First-principles data

* product complex of the gas-phase reaction Ru(cyclo[CHCHCHCHN])(EtCp) + Si(NH2)4 → Ru(cyclo[CHCHCHCHN])(NHSi(NH2)3) + EtCpH, singlet; second reactant: a molecular model of an amino group; surface modeled: silicon nitride; EtCpH: 1-ethylcyclopentadiene: ωB97X-D3(BJ) Ru-C internuclear distance for the bond broken in going from reactants to products 2.17 Å, bond order (Mayer) of the Ru–C bond broken on going from reactants to products 1.36, H-N internuclear distance for the bond broken in going from reactants to products 2.34 Å, bond order (Mayer) of the H–N bond broken on going from reactants to products 0.00, d(Ru–N) for the bond formed by the reaction 2.09 Å, Mayer bond order of the Ru–N bond formed in the reaction 0.64
* transition state of the gas-phase protolysis Ru(CH2CHCH2)2(cod) + N2H4 → Ru(CH2CHCH2)(NH2NH)(cod) + CH3CHCH2, singlet path; cod: 1,5-cyclooctadiene: ωB97X-D3(BJ) r(Ru–C) for the bond being broken 2.45 Å, bond order (Mayer) of the Ru–C bond undergoing cleavage 0.63, r(H–N) for the bond being broken 1.42 Å, bond order (Mayer) of the H–N bond undergoing cleavage 0.32, incipient Ru–N bond distance 2.09 Å, Mayer's bond order for the nascent ruthenium-nitrogen bond 0.64
* the product complex of the gas-phase protolysis Ru(C2H5)Cp(CO)2 + HBr → Ru(C2H5)Br(CO)2 + CpH, singlet: ωB97X-D3(BJ) Ru-C internuclear distance for the bond broken in going from reactants to products 2.33 Å, bond order (Mayer) of the Ru–C bond broken on going from reactants to products 0.87, H-Br internuclear distance for the bond broken in going from reactants to products 5.17 Å, bond order (Mayer) of the H–Br bond broken on going from reactants to products 0.00, d(Ru–Br) for the bond formed by the reaction 2.53 Å, Mayer bond order of the Ru–Br bond formed in the reaction 0.81
* gas-phase reaction Ru(dmpd)2 + C6H5OH → Ru(OC6H5)(dmpd) + Hdmpd, second reactant: a molecular model of a phenolic hydroxyl; surface modeled: an oxidised carbon mask, or a resist; Hdmpd: 2,4-dimethyl-1,3-pentadiene, dmpd: 2,4-dimethylpentadienyl: ωB97X-D3(BJ) distance between the Ru and C atoms of the reacting bond in the first reactant 2.15 Å, MBO(Ru–C) for the reacting bond in the first reactant 2.79, Hirshfeld stockholder charge of the first reactant's ruthenium atom 0.38 e, length of the reacting H–O bond in the second reactant 0.96 Å, H–O Mayer bond order in the second reactant (reacting bond) 0.96
* reactant complex of the gas-phase reaction Ru(cyclo[CHCHCHCHN])(EtCp) + C6H5OH → Ru(OC6H5)(cyclo[CHCHCHCHN]) + EtCpH, singlet; second reactant: a molecular model of a phenolic hydroxyl; surface modeled: an oxidised carbon mask, or a resist; EtCpH: 1-ethylcyclopentadiene: ωB97X-D3(BJ) Ru-C internuclear distance for the bond broken in going from reactants to products 2.15 Å, bond order (Mayer) of the Ru–C bond broken on going from reactants to products 2.54, H-O internuclear distance for the bond broken in going from reactants to products 0.99 Å, bond order (Mayer) of the H–O bond broken on going from reactants to products 0.95, d(Ru–O) for the bond formed by the reaction 4.30 Å, Mayer bond order of the Ru–O bond formed in the reaction 0.00
* gas-phase silylation Ru(C2H5)Cp(CO)2 + SiH2Cl2 → Ru(SiHCl2)Cp(CO)2 + C2H6: ωB97X-D3(BJ) distance between the Ru and C atoms of the reacting bond in the first reactant 2.13 Å, MBO(Ru–C) for the reacting bond in the first reactant 0.91, Hirshfeld stockholder charge of the first reactant's ruthenium atom 0.33 e, length of the reacting H–Si bond in the second reactant 1.47 Å, H–Si Mayer bond order in the second reactant (reacting bond) 0.94